Calculated properties

* tetragonal PbTiO3, indium substituting for lead (In_Pb): DFT-HSE06 minimum In–O interatomic distance in charge state +1 2.27 Å, In dopant offset from the lattice site at q = +1 0.20 Å